Computed values

[DFT-HSE06] (1 0 0) tetragonal RhCaSb2 surface in P4/nmm, tetragonal, film 6.5 angstroms in thickness (remark: doubtful: it includes the strain energy of another functional's geometry): surface energy = 0.84 J/m2
[HISS] monoclinic GaZrHf3Si in C2, monoclinic: volume = 19.4 Å³/atom
[r2SCAN+rVV10] monoclinic PdSe6Cl2 in P2_1/c, monoclinic, Sb-for-Se substitution (site 1 of 3), 1-in-24 replacement: calculated widest gap near the Fermi level = 0.738 eV, calculated gap between filled and empty levels = 0.738 eV
[DFT-PBEsol] Pt2OCl2 in I41/amd: volume = 20.4 Å³/atom
[B1WC] SnPt3S3Se5 in Pm, neutral S vacancy (next to 1 Pt and 2 Sn), 24-atom cell: calculated widest gap near the Fermi level = 1.008 eV, calculated gap between filled and empty levels = 1.008 eV
[DFT-PBEsol] ZrCo2Ni4 in I4/mmm, (101) surface, 7.3 Å film: work function = 4.95 eV
[r2SCAN+SOC] orthorhombic SnIr2LaSb in Cmme, orthorhombic, Ge-for-Sn substitution, 1-in-6 replacement: density of states within about 0.4 eV of the Fermi level = 0.559 states/eV per atom
[AM05] rhombohedral Au3Mg4As in R-3m, rhombohedral: density of states within about 0.4 eV of the Fermi level = 0.278 states/eV per atom
[DFT-PBEsol] triclinic ordered Sn0.4Si0.2Ge0.4 in P1, triclinic, neutral Sn interstitial, 30 atoms/cell: density of states within about 0.4 eV of the Fermi level = 0.195 states/eV per atom
[DFT-PBEsol] TaNb4Ru5 in P4/m, (110) surface, 10.1 Å film: density of states within about 0.2 eV of the Fermi level = 0.831 states/eV per atom
[RPA@r2SCAN] orthorhombic W2BC2 in Imm2, orthorhombic: energy of formation = 0.47 eV/atom
[HSE12s] (0 0 1) orthorhombic AgMgBa surface in Pnma, orthorhombic, film 13.5 angstroms in thickness: calculated band gap = 0.00 eV
[DFT-HSE06] orthorhombic AgPtMo5Nb in Pmm2, orthorhombic, neutral Mo-on-Nb antisite, 32 atoms/cell: density of states within about 0.4 eV of the Fermi level = 0.777 states/eV per atom
[vdW-DF-cx] monoclinic Sn2AuCu2Ag in C2/c, monoclinic: density of states within about 0.4 eV of the Fermi level = 0.331 states/eV per atom
[vdW-DF-cx] C11b AlCr2, Rh-for-Cr substitution, 1-in-18 replacement (remark: doubtful: it includes the strain energy of another functional's geometry): substitution energy = -0.96 eV
[DFT-PBEsol] CaLa4Te5 in I4/mmm, (001) surface, 16.0 Å film: calculated band gap = 0.00 eV
[HSEsol] CoAu2In2 in P3m1: density of states within about 0.4 eV of the Fermi level = 0.234 states/eV per atom, spin polarisation near the Fermi level = -21.78 %, largest spin moment on one atom = 2.025 μB
[PBE0@PBE] (1 1 0) zincblende CdSe surface in F-43m, cubic, film 8.6 angstroms in thickness: calculated smallest direct gap = 2.841 eV; vs lab value: bulk CdSe (zincblende, F-43m): band gap = 1.7 eV (300 K)
[DFT-PBEsol] tetragonal ordered Ti5Zn4Al0.5Ga0.5 in I4/mmm, tetragonal: longitudinal speed of sound in a polycrystal = 5.537 km/s, transverse speed of sound in a polycrystal = 2.806 km/s, elastic Debye temperature = 380.4 K
[DFT (LDA)] monoclinic BiTl2ScS4 in P2/m, monoclinic, Cd-for-Bi substitution, 1-in-4 replacement (remark: doubtful: it includes the strain energy of another functional's geometry): substitution energy = 0.17 eV
[DD-RSH-CAM] tetragonal PtFr2H4 in I4/mmm, tetragonal, neutral Pt vacancy, 28 atoms/cell: calculated gap between filled and empty levels = 2.911 eV
[DFT-PBEsol] BaScAs in P4/nmm: lowest optical phonon at the zone centre (negative if imaginary) = 53.97 cm⁻¹
[B3PW91] triclinic Al5B20C2N23 in P1, triclinic, middle pair (remark: doubtful: it includes the strain energy of another functional's geometry): interaction energy of the pair (negative for attraction) = -0.575 eV
[DFT-HSE06] orthorhombic NbZr3C4 in Cmmm, orthorhombic, neutral H in an interstitial position, supercell size: 32 atoms, reference: pure elements (remark: doubtful: it includes the strain energy of another functional's geometry): defect formation energy = 1.03 eV
[DFT-HSE06] monoclinic Pb4Ru4Y3LaSi4 in Cm, monoclinic: volume = 21.1 Å³/atom
[r2SCAN+SOC] monoclinic Ag2W5 in C2/m, monoclinic: density of states within about 0.2 eV of the Fermi level = 0.471 states/eV per atom
[DFT-PBEsol] Mg2ZnSb2 in P3m1, neutral Mg-on-Zn antisite, 45-atom cell: density of states within about 0.4 eV of the Fermi level = 0.129 states/eV per atom
[vdW-DF3-opt1] cubic Ag3Pt in Pm-3m, cubic, Bi-for-Ag substitution, 1-in-24 replacement (remark: doubtful: it includes the strain energy of another functional's geometry): substitution energy = -0.23 eV
[DFT-r2SCAN] cubic AlRhY4 in F-43m, cubic: lattice constant a = 13.52 Å
[DFT-r2SCAN] epsilon-Ni3N, S-for-N substitution, doped with 16.7% sulfur: lattice constant a = 4.673 Å, lattice constant c = 4.238 Å, mean distance from the doped site to its 6 nearest neighbours = 2.089 Å, change in volume per atom = 4.389 %
[DFT-HSE06] (1 0 0) orthorhombic InSr2As2 surface in Cmc2_1, orthorhombic, film 8.6 angstroms in thickness (remark: doubtful: this k-mesh is coarse for a metal): electron affinity = 3.11 eV
[DFT-PBEsol] orthorhombic ordered Hf0.5Ti0.5RhSi in Pmn2_1, orthorhombic: energy of formation = -1.07 eV/atom